Compound & Symmetry & Case & Theory & Polycrystalline transverse sound velocity [km s⁻¹] & Debye characteristic temperature from elastic data [K] \\
\hline
KMnSb & P4/nmm & - & GGA-PBEsol & 1.952 & 214.1 \\
CsBaBr3 & Pnma & - & GGA-PBEsol & 1.214 & 118.3 \\
CSi7 & Pm & - & r²SCAN & 5.540 & 704.8 \\
InGa2AlSb4 & Pmm2 & - & GGA-PBEsol & 2.269 & 241.6 \\
Sn3N4 & I-43d & - & MACE-MPA-0 (machine-learned potential) & 2.506 & 336.1 \\
Pb2ZrTiO6 & P4/mmm & - & r²SCAN & 3.381 & 473.7 \\
InBPSb & R3m & - & GGA-PBEsol & 2.940 & 349.2 \\
In2PAs & R3m & - & r²SCAN+D3(BJ) & 2.462 & 273.6 \\
YScInN3 & P-3m1 & P-3m1 ordered phase, 33% dissimilar pairs & PET-OMat-S (machine-learned potential) & 3.935 & 552.6 \\
InAlN2 & P3m1 & - & GGA-PBEsol & 3.728 & 528.5 \\
Ba3ZrSn2O9 & P4/mmm & - & r²SCAN & 3.858 & 523.9 \\
Fe3CoB4 & Pc & - & PET-OMat-S (machine-learned potential) & 4.337 & 720.9 \\